Bi4CoFe3O12 (space group P1); HSE06; highest Fe on-site moment magnitude within atom-centered spheres 3.81 μB; highest Co on-site moment magnitude within atom-centered spheres 2.82 μB; highest O on-site moment magnitude within atom-centered spheres 0.36 μB
Rb2HPO4·2H2O (space group P21/c); r2SCAN; average Bader volume of Rb 26.1 Å³; average Bader volume of H 1.6 Å³; average Bader volume of P 2.9 Å³; average Bader volume of O 18.2 Å³
MoOF (space group C2/m); r²SCAN+U+rVV10; net spin moment 0.0 μ_B/atom
Fe3Co (space group Cmmm); r2SCAN; G-modulus 99.1 GPa; E 254 GPa; Poisson's coefficient ν 0.28; calculated density 8.20 g/cm^3; bulk modulus 195 GPa; universal anisotropy index (5G_V/GR + KV/KR − 6) 0.55